Simulation summary

β-Si3N4(0001) surface with 6.0 NH2 and 6.0 NH groups per nm², N atom (in ClH4HfN2; bonded to 2 H and Hf; one of 2 alike) of the adsorbed product of the step N-HfCl2(NH2)* + NH3 → N-HfCl(NH2)2* + HCl (earlier: HfCl4 binds at N-H and loses Cl as HCl, then NH3 replaces the grafted group's Cl with NH2, releasing HCl), coverage 0.67 per nm² | r2SCAN ΔSCF on r2SCAN+rVV10 geometries (remark: not checked against measurements; the product may have lower forms) | core-level N 1s binding-energy shift (relative to N bonded to 3 H in gaseous NH3): -4.72 eV | initial-state part of the N 1s shift (relative to N bonded to 3 H in gaseous NH3): -2.00 eV | final-state (screening) part of the N 1s shift (relative to N bonded to 3 H in gaseous NH3): -2.72 eV
a-InGaZnO4, O atom (bonded to 2 Ga and 2 Zn; to 2 Ga and 1 Zn without the defect; 3.66 Å from the defect) at an O vacancy (charge +2; the missing O was bonded to 1 Ga and 2 Zn; nearest metals Zn at 1.9 Å, Ga at 2.1 Å, Zn at 2.6 Å, Zn at 2.8 Å and Zn at 3.3 Å) | LAK on r2SCAN geometries (remark: such values missed their lab check; a learned potential made the glass) | quadrupole coupling C_Q of ¹⁷O: 2.43 MHz
In-Ga-Zn oxide (amorphous, 5:1:6 metal atomic ratio), metal atom (of those within 4 Å) whose 1s level changes most at an O vacancy (charge +2) | HSE06 on r2SCAN geometries (remark: such values missed their lab check; a learned potential made the glass; some sites include a lasting rearrangement of the glass) | size of the quadrupole coupling C_Q of ⁶⁷Zn (mean over 8 sites where that is Zn): 31.5 MHz | size of the quadrupole coupling C_Q of ⁶⁷Zn (lowest of 8 sites where that is Zn): 16.2 MHz | size of the quadrupole coupling C_Q of ⁶⁷Zn (highest of 8 sites where that is Zn): 52.0 MHz | scatter (1σ) of the size of the quadrupole coupling C_Q of ⁶⁷Zn (over 8 sites where that is Zn): 14.2 MHz
HfBr4 adsorbed on silicon (100)-(2×1) terminated with one H per dimer atom, coverage 0.85 per nm², intact | RPBE-D3//r2SCAN+rVV10 (remark: not checked against measurements) | adsorption energy (negative if bound): -0.48 eV
Mo2C (space group No. 60), Co on the C site | optB86b-vdW on r2SCAN geometries (remark: not checked against measurements) | solution energy (against bulk Co and diamond): 3.85 eV
amorphous Al2O3 with 7.2 OH/nm², Mo(C6H6)2 adsorbed on a full inhibitor layer of acetylacetone (enol) (bound by Hacac + OH* → C5H7O2* + H2O; 3.6 per nm²), less one molecule per cell,, 1.11 nm² cell, gas at 10 Pa | transition-state theory on r2SCAN+rVV10 (remark: not checked against measurements; a structure isn't fully relaxed; one patch of a glass that a learned potential made; the slab has a lower form; with estimated vibrations) | log10 of the equilibrium fractional coverage by the intact molecule, ignoring reactions (250 °C): -8.1
3-atom Sn cluster on bare Ti-terminated TiN(111), unreacted with the surface | GGA-PBEsol (remark: the same calculation in r2SCAN+rVV10 missed its lab check; a much lower form may have been missed; the program warned about an electronic state; the slab's magnetism may be an artefact) | energy of the heaped or upright form less the flat-lying form: 5.52 eV
Rh(hfac)(CO)* → Rh(CO)* + hfac* on the Rh(111) surface, hfac: hexafluoroacetylacetonate | RPBE//rev-vdW-DF2 | activation barrier from the adsorbed reactant: 0.81 eV
4-layer stack of H-MoTe2 in AbA BcB CaC AbA stacking, sites lettered from the bottom, anions in capitals | DFT-LDA (remark: not checked against measurements) | mean electrostatic potential at layer 2's atoms minus layer 1's (from the bottom): -54.8 mV | mean electrostatic potential at layer 3's atoms minus layer 2's (from the bottom): -69.6 mV | mean electrostatic potential at layer 4's atoms minus layer 3's (from the bottom): -79.8 mV
amorphous Ta2O5 with 4.7 OH/nm², tricarbonyl(trimethylenemethane)ruthenium adsorbed on a full inhibitor layer of bis(dimethylamino)dimethylsilane (bound by SiMe2(NMe2)2 + H* → SiC4H12N* + C2H7N; 3.1 per nm²), 1.27 nm² cell | HSE06-D3(BJ)//r2SCAN+rVV10 (remark: not checked against measurements; one patch of a glass that a learned potential made; the slab has a lower form) | molecular adsorption energy (negative if bound): -0.44 eV
third transition state in the aqueous cleavage of the Si-O bond of Si(OH)3-OZr(OH)3 (a cluster model of a silicate of Zr) by OH⁻, 3 further explicit waters, etchant at 1 mol/L, associative path; at this point: Si-O breaks | ωB97M-V/SMD//B3LYP-D4 | Si-O Wiberg bond order (bond to the leaving group): 0.23 | intrinsic atomic orbital charge on the central Si: 1.89 e | intrinsic atomic orbital charge on the leaving O: -0.87 e
wurtzite AlN with 16.7% Lu on the cation sublattice, (0001) film at -1% biaxial strain, one quasi-random Al40Lu8N48 cell | GGA-PBEsol (remark: not checked against measurements) | static permittivity perpendicular to c (at fixed strain): 8.99 | static permittivity along c (at fixed strain): 10.99